hcp Ru(0001) with a flat, clean surface, 101 Å² surface cell; r2SCAN meta-GGA (remark: not checked against measurements); share of surface-reflected electrons that conserve k∥: 1; share of reflected electrons that change band: 0.13